compound; system; functional; remark; result
O interstitial in an Ru(0001)/amorphous HfO₂/Ru(0001) stack; 7.5 Å off the electrode's outermost plane at interface 1, located in a-HfO₂, 10.5×10¹³ per cm²; HSE06; "one site in one model; includes another atom's leaving its site; includes a wider rearrangement of the stack; a lone defect's would differ; run without spin; only one void was searched; not checked against measurements"; formation energy with the electron reservoir at the electrode Fermi level and O₂ molecules as the atomic reservoir -3.39 eV
amorphous indium gallium zinc oxide with an atomic ratio of In:Ga:Zn = 1:3:6; O atom (bonded to 1 Ga and 3 Zn at 1.88 to 2.07 Å), defect-free quenched configuration #1; HSE06 on r2SCAN geometries; "such values missed their lab check; a learned potential made the glass"; NQCC C_Q for ¹⁷O -3.36 MHz
the reaction POF3* → PF3* + O* on Ru(0001); -; harmonic transition-state theory on rev-vdW-DF2; this method missed its lab check on barriers; "log10 of the forward rate constant in s⁻¹ at 200 °C 12.6; log10 of the forward rate constant in s⁻¹ at 300 °C 12.7; log10 of the forward rate constant in s⁻¹ at 400 °C 12.7; log10(k_rev/s⁻¹) at 300 °C, per site at unit coverages 2.4; reactive sticking coefficient at 300 °C (log10) 0.0"
the reaction SiHI* → SiH* + I* on Si-terminated IrSi(011) (axes b < a < c); -; rev-vdW-DF2; not checked against measurements; ΔrE for separately adsorbed species 0.10 eV